Calculated properties

Calculations on the (01-12) facet of LaMg₂Ni₉ [R-3m, No. 166] (terminated by 3 Ni, with Mg beneath) with r2SCAN meta-GGA yield an azimuthally averaged tensile surface stress of 0.9 N/m.